CoGe(110) covered by In(110) was studied in r²SCAN+rVV10, where its ideal work of separation equals 2.53 J/m2, its minimum interfacial distance equals 2.61 Å and its Φ(film) − Φ(substrate) equals -0.699 eV. Within r²SCAN+rVV10, ZnGeN₂(010) covered by As₂Te₃(001) is found to have an ideal work of separation of 0.728 J/m2, a minimum interfacial distance of 1.87 Å and an interface dipole of -0.771 eV. AlTaO₄(010) covered by GaSb(110) was studied in r²SCAN+rVV10, where its ideal work of separation equals 0.382 J/m2, its minimum interfacial distance equals 1.98 Å and its interface dipole equals 0.233 eV. Within r²SCAN+rVV10, Im-3m Nb(110) on Fddd Sc2S3(001) (remark: this method failed a lab check: work of separation) is found to have an ideal work of separation of 2.01 J/m2.